Relaxed structures from a DFT study of these cases:
- bulk polar (Pca21) Hf0.5Zr0.5O2; ordered alloy, stress-free
- bulk rock-salt TiN; stress-free
- a shorted capacitor of polar (Pca21) Hf0.5Zr0.5O2 (001) between N-ended TiN(111) electrodes; 8 cation planes thick, ordered alloy, rock-salt TiN strained to fit the film, abrupt single-domain model

They can include metastable forms, forms that only their symmetry keeps from distorting, and reference structures, such as a clean host or a free molecule. Many lattices were held, and may come from another functional. Learned potentials proposed many of the starting structures, and made any amorphous part.

A periodic stack of film and electrode (3 H, 24 Hf, 60 N, 99 O, 50 Ti and 24 Zr atoms), relaxed in r2SCAN+rVV10 with its third lattice vector free:
260
Lattice="5.2453 0 0 0.0046 15.1053 0 0.9986 -5.0291 36.6117" pbc="T T T"
Hf 5.13 4.895 0.022
Zr 2.575 7.752 0.034
O 0.699 6.721 0.427
O 0.682 1.668 0.503
O 3.313 1.087 0.561
O 3.392 6.021 0.637
O 0.713 11.709 0.567
O 3.238 11.181 0.928
O 1.402 9.054 1.12
O 3.98 13.719 1.12
O 4.005 3.64 1.241
O 1.392 4.054 1.229
O 4.012 8.769 1.243
O 1.331 14.15 1.157
Zr 2.732 -0.005 2.409
Hf 0.153 2.616 2.444
Hf 0.162 7.709 2.368
Hf 0.13 12.662 2.405
Zr 2.827 5.024 2.516
Zr 2.715 10.002 2.554
O 4.539 0.938 3.108
O 1.899 1.679 3.126
O 4.6 5.982 3.126
O 1.929 6.745 3.063
O 4.498 11.035 3.242
O 1.823 11.715 3.191
O 3.871 3.599 3.731
O 1.217 4.017 3.717
O 3.834 8.62 3.741
O 1.152 9.025 3.71
O 3.798 13.699 3.654
O 1.162 14.069 3.672
Hf 5.042 -0.08 4.95
Zr 2.43 2.635 4.998
Hf 5.074 4.96 4.99
Zr 2.422 7.661 4.999
Hf 5.029 10.005 5.01
Zr 2.416 12.702 4.967
O 3.284 0.905 5.627
O 3.276 5.919 5.602
O 0.65 1.636 5.659
O 0.659 6.666 5.684
O 3.264 10.967 5.67
O 0.654 11.699 5.708
O 1.355 3.999 6.247
O 1.345 9.031 6.249
O 4.001 13.665 6.214
O 1.351 14.076 6.214
O 3.999 3.6 6.251
O 3.981 8.617 6.268
Zr 2.756 -0.061 7.494
Hf 5.387 2.634 7.505
Zr 2.766 4.985 7.519
Hf 5.389 7.676 7.523
Zr 2.754 10.009 7.534
Hf 5.38 12.697 7.5
O 4.53 0.933 8.191
O 1.909 1.668 8.165
O 4.542 5.957 8.185
O 1.915 6.71 8.172
O 4.525 10.993 8.209
O 1.901 11.738 8.174
O 1.187 -1.025 8.746
O 3.828 13.674 8.748
O 3.842 3.604 8.771
O 1.194 4.011 8.769
O 3.838 8.626 8.798
O 1.188 9.046 8.789
Hf 5.05 -0.076 10.011
Zr 2.432 2.641 10.033
Hf 5.048 4.972 10.043
Zr 2.422 12.677 10.028
Zr 2.412 7.667 10.068
Hf 5.021 9.982 10.061
O 3.293 0.911 10.692
O 0.67 1.626 10.73
O 3.263 5.919 10.672
O 0.637 6.69 10.716
O 3.251 10.946 10.696
O 0.621 11.718 10.686
O 3.991 -1.438 11.264
O 1.344 -1.04 11.273
O 3.997 3.588 11.306
O 1.359 4.005 11.291
O 1.319 9.044 11.32
O 3.966 8.611 11.352
Zr 2.757 -0.054 12.517
Hf 5.408 2.644 12.541
Hf 5.363 12.667 12.523
Zr 2.775 5.016 12.576
Hf 5.395 7.67 12.606
Zr 2.74 9.987 12.61
O 1.906 11.767 13.146
O 4.589 5.897 13.158
O 1.941 6.742 13.19
O 4.534 10.944 13.196
O 4.538 0.944 13.253
O 1.919 1.663 13.253
O 3.812 -1.427 13.774
O 1.172 -1.021 13.791
O 1.222 4.01 13.806
O 3.897 3.579 13.858
O 3.827 8.589 13.922
O 1.195 9.056 13.855
Hf 5.033 -0.102 15.031
Zr 2.342 12.731 15.045
Zr 2.467 2.688 15.056
Hf 5.058 4.974 15.078
Hf 4.979 9.954 15.108
Zr 2.389 7.654 15.212
O 3.188 5.785 15.508
O 0.471 6.821 15.559
O 3.158 10.951 15.6
O 0.532 11.758 15.613
O 3.346 0.956 15.791
O 0.739 1.598 15.81
O 3.877 -1.457 16.24
O 1.337 4.019 16.294
O 1.244 9.14 16.329
O 1.253 -0.989 16.379
O 4.01 3.589 16.516
O 3.901 8.665 16.571
Hf 5.53 2.531 17.534
Zr 2.803 5.1 17.543
Zr 2.595 10.299 17.546
Hf 5.254 12.619 17.487
Zr 2.867 -0.034 17.561
O 2.032 6.882 17.564
Hf 5.459 7.653 17.566
O 4.56 5.938 18.042
O 4.397 10.956 18.114
O 1.846 12.077 18.07
O 4.014 1.502 18.378
O 1.25 0.811 18.497
O 4.278 -1.083 18.68
O 1.532 3.73 18.733
O 1.273 9.15 18.817
Ti 5.101 0.375 19.841
H 5.251 11.416 20.135
H 3.121 -2.451 20.188
Ti 1.368 3.528 20.588
Ti 1.29 9.426 20.62
H 2.433 0.564 20.72
N 5.618 1.945 20.909
N 3.41 0.467 20.999
N 5.635 -1.034 21.098
N 3.113 9.542 21.136
N 5.626 11.129 21.05
N 3.052 -2.521 21.208
N 3.135 3.472 21.211
N 5.673 5.028 21.207
N 5.624 7.922 21.189
N 3.051 6.496 21.252
Ti 1.257 -2.384 22.023
Ti 4.09 2.044 22.029
Ti 3.945 4.982 22.032
Ti 1.32 6.478 22.048
Ti 3.916 7.999 22.037
Ti 3.847 10.934 22.146
Ti 3.98 -1.002 22.198
N 4.871 -2.508 23.428
N 2.267 -1.071 23.493
N 4.741 0.509 23.507
N 4.749 3.492 23.518
N 4.839 6.526 23.477
N 4.735 9.576 23.491
N 2.26 11.119 23.509
N 2.246 1.998 23.62
N 2.228 5.078 23.576
N 2.247 7.985 23.565
Ti 5.755 1.984 24.501
Ti 5.737 -1.003 24.642
Ti 3.036 0.497 24.583
Ti 3.039 3.51 24.566
Ti 5.734 4.996 24.592
Ti 5.687 8.096 24.609
Ti 3.013 9.526 24.6
Ti 5.759 11.063 24.577
Ti 3.109 -2.532 24.683
Ti 3.082 6.547 24.674
N 1.334 -2.525 25.846
N 1.316 0.503 25.841
N 1.308 3.507 25.823
N 1.339 9.56 25.842
N 3.972 -1.002 25.855
N 3.945 1.999 25.853
N 3.961 5.023 25.853
N 1.32 6.534 25.854
N 3.98 8.051 25.856
N 3.978 11.068 25.864
Ti 2.229 -1.016 27.047
Ti 4.822 0.495 27.05
Ti 2.164 2.022 27.049
Ti 4.85 9.564 27.038
Ti 2.185 11.08 27.035
Ti 4.853 -2.504 27.052
Ti 4.792 3.515 27.051
Ti 2.188 5.002 27.054
Ti 4.855 6.524 27.066
Ti 2.252 8.05 27.06
N 3.093 6.52 28.25
N 5.734 11.091 28.248
N 3.09 -2.516 28.252
N 5.708 -1.008 28.284
N 3.07 0.5 28.272
N 5.687 1.996 28.27
N 3.05 3.507 28.266
N 5.698 5.021 28.264
N 5.722 8.048 28.288
N 3.097 9.554 28.28
Ti 3.954 2.025 29.488
Ti 1.305 3.516 29.465
Ti 3.935 5.014 29.467
Ti 1.327 6.526 29.541
Ti 3.968 11.046 29.519
Ti 1.309 -2.506 29.585
Ti 4.001 -1.005 29.601
Ti 1.324 0.491 29.571
Ti 1.431 9.501 29.641
Ti 4.062 8.077 29.669
N 4.794 -2.586 30.527
N 4.818 6.48 30.549
N 2.299 7.957 30.489
N 4.923 9.633 30.483
N 2.182 -3.981 30.551
N 2.286 -1.004 30.552
N 4.806 0.564 30.551
N 2.172 1.993 30.631
N 4.792 3.517 30.604
N 2.172 5.031 30.622
Ti 3.126 -2.577 32.143
Ti 3.059 3.53 32.111
Ti 5.684 5.085 32.132
Ti 3.045 6.664 32.128
Ti 5.726 -4.203 32.163
Ti 3.088 0.413 32.171
Ti 5.692 1.948 32.174
N 4.004 -1.062 32.838
N 3.918 5.095 32.802
N 1.378 -2.662 32.924
N 3.931 1.981 32.885
N 1.31 3.526 32.873
N 3.987 8.099 32.929
N 4.009 -3.998 33.033
N 1.33 0.475 33.015
N 1.359 6.522 33.032
N 1.345 9.498 32.968
Ti 5.834 -1.142 33.687
Ti 3.146 9.551 33.712
Ti 5.694 7.984 33.843
O 4.51 9.33 35.22
O 2.027 -1.124 35.298
O 4.784 -1.124 35.341
O 4.89 6.784 35.272
O 1.934 8.774 35.263
O 4.501 3.888 35.396
Hf 5.591 5.278 36.417
Zr 3.433 -2.158 36.481
Zr 3.453 7.777 36.454
Hf 5.999 10.013 36.563

A periodic stack of film and electrode (3 H, 24 Hf, 60 N, 99 O, 50 Ti and 24 Zr atoms), relaxed in r2SCAN+rVV10 with its third lattice vector free:
260
Lattice="5.2453 0 0 0.0046 15.1053 0 -1.1983 2.5861 35.1044" pbc="T T T"
Hf 5.041 9.837 0.024
O 3.379 0.781 0.617
O 0.817 11.447 0.701
O 0.599 1.35 0.798
O 3.359 10.746 0.773
O 1.39 6.216 1.031
O 1.598 3.636 1.069
O 4.036 8.246 1.113
O 4.078 13.408 1.087
O 1.444 13.881 1.071
O 4.23 3.93 1.174
O 1.344 8.774 1.158
Hf 0.116 2.541 2.414
Zr 2.781 14.971 2.449
Zr 2.704 4.839 2.486
Zr 2.785 9.832 2.548
Hf 0.194 12.521 2.464
Hf 0.256 7.518 2.569
O 4.486 5.867 3.095
O 4.497 0.847 3.17
O 1.864 1.514 3.165
O 4.573 10.832 3.163
O 1.944 11.563 3.158
O 1.904 6.513 3.377
O 1.167 3.9 3.643
O 3.798 3.475 3.68
O 3.895 8.482 3.742
O 3.855 13.545 3.654
O 1.206 13.938 3.657
O 1.241 8.918 3.759
Zr 2.431 2.477 5.004
Hf 5.058 4.86 4.991
Hf 5.072 9.884 5.048
Zr 2.46 12.584 5.001
Hf 5.07 14.92 4.967
Zr 2.457 7.533 5.109
O 3.297 0.769 5.636
O 3.3 10.842 5.637
O 0.657 1.521 5.663
O 3.325 5.805 5.68
O 0.644 6.567 5.711
O 0.675 11.612 5.651
O 4.018 3.469 6.228
O 1.364 3.898 6.209
O 4.022 13.544 6.22
O 1.375 13.97 6.221
O 4.017 8.518 6.29
O 1.358 8.941 6.284
Hf 0.165 2.522 7.522
Zr 2.792 4.846 7.545
Hf 0.171 12.606 7.519
Zr 2.793 14.938 7.53
Hf 0.162 7.552 7.57
Zr 2.789 9.907 7.567
O 1.951 1.581 8.123
O 1.96 6.614 8.134
O 1.949 11.659 8.135
O 4.574 0.793 8.16
O 4.568 5.823 8.193
O 4.585 10.871 8.164
O 3.876 3.463 8.776
O 1.228 3.906 8.769
O 3.874 8.518 8.799
O 1.233 8.943 8.799
O 3.879 13.546 8.764
O 1.229 13.984 8.771
Hf -0.182 14.931 10.049
Zr 2.441 2.509 10.066
Hf -0.183 4.839 10.058
Zr 2.451 7.536 10.071
Hf -0.177 9.888 10.059
Zr 2.445 12.601 10.051
O 0.634 1.578 10.633
O 3.266 5.768 10.629
O 0.637 6.604 10.642
O 3.265 10.826 10.624
O 3.263 15.841 10.615
O 0.653 11.639 10.661
O 3.994 3.452 11.314
O 1.348 3.914 11.311
O 4.003 8.498 11.312
O 1.347 8.942 11.309
O 3.991 13.534 11.303
O 1.354 13.985 11.31
Zr 2.783 9.899 12.546
Hf 0.173 12.608 12.548
Hf 0.19 2.528 12.569
Zr 2.807 4.856 12.582
Hf 0.182 7.533 12.559
Zr 2.804 14.947 12.587
O 2.031 1.669 13.017
O 2.026 6.684 13.029
O 4.666 15.81 13.036
O 4.649 5.74 13.057
O 4.623 10.8 13.068
O 1.972 11.676 13.123
O 3.936 3.44 13.846
O 3.893 8.477 13.826
O 1.281 8.962 13.835
O 3.911 13.495 13.844
O 1.252 13.98 13.838
O 1.277 3.945 13.852
Zr 2.451 2.531 15.044
Zr 2.439 7.502 15.03
Hf -0.205 9.889 14.95
Hf -0.197 14.966 15.012
Hf -0.196 4.876 15.053
Zr 2.41 12.581 15.068
O 3.118 15.69 15.216
O 0.501 1.774 15.269
O 3.111 5.604 15.264
O 0.47 6.82 15.251
O 3.175 10.697 15.39
O 0.458 11.743 15.463
O 1.291 14.084 16.349
O 3.944 3.435 16.403
O 1.298 4.011 16.416
O 3.924 8.545 16.414
O 1.177 9.095 16.418
O 3.932 13.486 16.389
O 2.103 6.845 17.245
O 2.151 1.808 17.258
Hf 0.226 2.385 17.296
O -0.531 5.628 17.288
Hf 0.188 7.442 17.291
Zr 2.704 10.046 17.341
O 2.087 11.923 17.33
Zr 2.838 15.088 17.307
O -0.491 15.672 17.251
Zr 2.822 5.004 17.421
Hf 0.218 12.593 17.392
O 4.541 10.844 17.912
N 3.324 9.19 19.446
N 0.792 13.825 19.434
N 0.708 1.802 19.526
N 3.426 3.319 19.462
N 0.855 4.761 19.516
N 0.698 7.786 19.494
N 3.324 15.356 19.544
N 3.389 6.238 19.576
N 1.034 10.808 19.558
N 3.457 12.435 19.577
Ti 4.378 10.777 19.875
Ti 4.213 1.777 20.377
Ti 1.664 3.277 20.394
Ti 4.313 4.779 20.41
Ti 1.641 6.282 20.381
Ti 4.235 7.788 20.433
Ti 1.739 12.331 20.446
Ti 4.292 13.849 20.434
Ti 1.583 15.348 20.383
Ti 1.643 9.295 20.477
N -0.104 9.305 21.743
N 2.529 1.78 21.768
N -0.095 3.281 21.778
N 2.539 4.771 21.791
N -0.075 6.277 21.788
N 2.526 7.789 21.792
N 2.543 10.819 21.802
N -0.047 12.357 21.779
N 2.533 13.864 21.785
N -0.087 15.368 21.768
Ti 3.431 9.346 22.95
Ti 0.736 10.838 22.947
Ti 0.773 1.765 22.986
Ti 3.417 3.269 22.967
Ti 0.797 4.794 22.98
Ti 3.393 6.298 23.004
Ti 0.797 7.783 23
Ti 3.418 12.308 22.957
Ti 0.816 13.849 22.971
Ti 3.408 15.367 22.984
N 1.657 3.275 24.17
N 4.283 4.779 24.176
N 1.662 6.297 24.187
N 4.287 7.814 24.18
N 1.662 9.315 24.174
N 4.289 10.821 24.167
N 1.666 12.338 24.16
N 4.284 13.846 24.163
N 1.664 15.356 24.168
N 4.285 16.869 24.166
Ti 2.55 10.833 25.339
Ti 2.552 16.866 25.345
Ti -0.115 3.266 25.36
Ti 2.514 4.784 25.361
Ti -0.067 6.301 25.375
Ti 2.566 7.793 25.372
Ti -0.098 9.322 25.391
Ti -0.081 12.329 25.355
Ti 2.528 13.856 25.361
Ti -0.074 15.357 25.356
N 0.775 10.838 26.54
N 0.786 13.843 26.533
N 3.404 3.278 26.552
N 0.773 4.763 26.552
N 3.416 6.28 26.586
N 0.788 7.807 26.591
N 3.438 9.329 26.589
N 3.406 12.344 26.573
N 3.419 15.353 26.586
N 0.784 16.869 26.578
Ti 1.63 3.261 27.902
Ti 4.253 4.803 27.909
Ti 1.715 6.338 27.932
Ti 1.701 9.294 27.927
Ti 1.643 12.323 27.903
Ti 1.708 15.399 27.932
Ti -0.913 16.809 27.943
Ti 4.23 10.836 27.997
Ti 4.238 13.824 27.964
Ti -0.909 7.823 28.122
N -0.142 3.281 28.842
N 2.476 4.733 28.846
N -0.02 6.216 28.821
N 2.57 7.806 28.763
N 2.469 10.829 28.794
N -0.076 12.353 28.83
N 2.456 13.868 28.807
N -0.027 15.274 28.819
N 2.607 16.943 28.809
N -0.034 9.404 28.875
Ti 3.501 3.101 30.469
Ti 0.838 4.996 30.482
Ti 0.887 14.014 30.459
Ti 0.724 10.638 30.596
N -0.927 4.698 31.166
N 1.58 12.343 31.179
N 1.754 3.365 31.364
N 1.631 6.333 31.406
N -0.963 10.839 31.422
N 1.696 15.357 31.41
N -0.932 16.833 31.388
N -0.792 13.833 31.498
N 4.149 7.809 31.592
N 1.626 9.369 31.605
Ti 3.188 12.335 32.072
H 2.065 3.832 32.235
Ti 3.448 6.007 32.183
Ti 0.609 7.807 32.273
Ti 3.428 9.41 32.415
H -0.223 13.822 32.364
Ti 3.334 15.376 32.361
Ti 0.682 16.948 32.364
H 0.546 12.03 32.921
O 2.97 13.784 33.546
O 0.127 3.199 33.637
O 2.621 5.204 33.621
O -0.179 6.375 33.606
O 2.855 11.162 33.617
O -0.144 9.078 33.668
O -0.167 15.735 33.657
O 2.439 16.525 33.68
O 0.272 11.939 33.853
O 2.582 8.551 34.211
Zr 1.021 4.743 34.784
Zr 1.269 10.217 34.793
Hf 3.968 17.393 34.989
Hf -0.976 7.549 35.064
Zr 1.355 15.029 35.054
